1. Cu4 Pt5 (P1), point defect Zn_Cu (site 1 of 4), 1 in 16: HSE03 density of states within about 0.4 eV of the Fermi level 0.557 states/eV per atom
2. Ag3 Au1 Mg2 Sr2 Zn2 (C2): DFT (PBEsol) density of states within about 0.4 eV of the Fermi level 0.489 states/eV per atom, energy of mixing from SrMgAg2Zn and SrMgAu2Zn in the Imm2 structure -12.17 meV/atom
3. Cu8 Mg3 Zn1 (Cm), point defect Zn_Cu[0] (site 2 of 6), 36-atom cell: HISS density of states within about 0.4 eV of the Fermi level 0.287 states/eV per atom
4. Ta4WTiC6 (P3m1): HISS density of states within about 0.4 eV of the Fermi level 0.233 states/eV per atom
5. body-centered cubic gold: HISS density of states within about 0.4 eV of the Fermi level 0.227 states/eV per atom
6. Au1 Cu2 Pd3 Sn8 (Pm): DFT (PBEsol) density of states within about 0.4 eV of the Fermi level 0.382 states/eV per atom, energy of mixing from Pd2CuSn4 and Au2CuSn4 in the R-3m structure -1.008 meV/atom
7. TaWS3Se, sheet: r2SCAN+SOC density of states within about 0.4 eV of the Fermi level 0.372 states/eV per atom
8. Nb2CrIr9 (P4/mmm), neutral Ir vacancy (site 4 of 4), 48-atom cell: r2SCAN meta-GGA density of states within about 0.4 eV of the Fermi level 0.641 states/eV per atom, spin polarisation near the Fermi level 25.61 %, net spin moment of the cell 6.658 μB, largest spin moment on one atom 2.692 μB
9. TaNbCo3Al3 (P4mm), neutral Al vacancy (12-fold site), 32-atom cell: r2SCAN meta-GGA density of states within about 0.4 eV of the Fermi level 0.650 states/eV per atom, spin polarisation near the Fermi level -4.14 %, net spin moment of the cell 13.7 μB, largest spin moment on one atom 1.528 μB
10. Co1 Ru1 (R3̄m), point defect Ag_Ru (next to 6 Co and 6 Ru), 6.25% Ag: DFT (PBEsol) density of states within about 0.4 eV of the Fermi level 1.361 states/eV per atom, spin polarisation near the Fermi level -13.40 %, net spin moment of the cell 18.2 μB, largest spin moment on one atom 1.666 μB
11. Ga1 Ir2 Ti1 (P4/mmm), point defect Sn_Ga, 1 in 8: r2SCAN-L density of states within about 0.4 eV of the Fermi level 0.586 states/eV per atom
12. Al2 Ge2 La1 (P3̄m1), point defect Cd_Al, 1 in 12: SCAN density of states within about 0.4 eV of the Fermi level 0.333 states/eV per atom
13. C2 Nb1 Ta1 (R3m), point defect P_C (site 3 of 8), 12.5% P: HISS density of states within about 0.4 eV of the Fermi level 0.274 states/eV per atom
14. Ca2LaAlN (P4/mmm), neutral Ca-on-La antisite, 30-atom cell: r2SCAN+SOC density of states within about 0.4 eV of the Fermi level 0.695 states/eV per atom
15. D019 Fe₃Ge (P6₃/mmc), point defect Ni_Fe, 16.7% Ni: MS0 density of states within about 0.4 eV of the Fermi level 0.545 states/eV per atom, spin polarisation near the Fermi level -8.86 %, net spin moment of the cell 12.46 μB, largest spin moment on one atom 2.578 μB
16. Au5 Pd5 Sr2 (Pmmm), point defect Ca_Sr (next to 6 Au and 12 Pd), 1 in 4: HSE06 hybrid DFT density of states within about 0.4 eV of the Fermi level 0.266 states/eV per atom
17. Au1 La2 Si2 (C2/m): r2SCAN-L density of states within about 0.4 eV of the Fermi level 0.671 states/eV per atom
18. Ge1 Ru2 Si1 (Fm3̄m), point defect Fe_Ru, 1 in 16: r2SCAN meta-GGA density of states within about 0.4 eV of the Fermi level 0.184 states/eV per atom
19. Co4 Nb1 Ti1 (C2/m), point defect Nᵢ[0], 36-atom cell: HSE12s density of states within about 0.4 eV of the Fermi level 0.638 states/eV per atom
20. Ba2Sr3InGa5 (P-6m2), neutral Ba vacancy, 33-atom cell: r2SCAN meta-GGA density of states within about 0.4 eV of the Fermi level 0.620 states/eV per atom
21. Al3 Fe1 Si2 (Pbcn), point defect Sb_Si, 1 in 8: r2SCAN meta-GGA density of states within about 0.4 eV of the Fermi level 0.233 states/eV per atom
22. Ce1 Ge3 Ir1 (I4mm), point defect Si_Ge (4-fold site), 1 in 15: DFT-LDA density of states within about 0.4 eV of the Fermi level 2.156 states/eV per atom, spin polarisation near the Fermi level 37.40 %, net spin moment of the cell 2.435 μB, largest spin moment on one atom 0.490 μB
23. Mn1 Se4 Sn1 Zn1 (Imma), point defect Seᵢ[0], 28-atom cell: DFT-LDA density of states within about 0.4 eV of the Fermi level 0.336 states/eV per atom, spin polarisation near the Fermi level 30.59 %, net spin moment of the cell 17.64 μB, largest spin moment on one atom 4.418 μB
24. Np1 Pd3 (P6₃/mmc): DFT (PBEsol) density of states within about 0.4 eV of the Fermi level 1.903 states/eV per atom, spin polarisation near the Fermi level 93.14 %, largest spin moment on one atom 3.122 μB; vs experimental value: Np1 Pd3 (phase not stated): ordered moment 2 μB (for Np)